Calculations on Sn₄NO (I4₁md, no. 109) with r2SCAN yield a density of states N(E) averaged over approximately EF ± 0.4 eV of 0.359 states/eV per atom.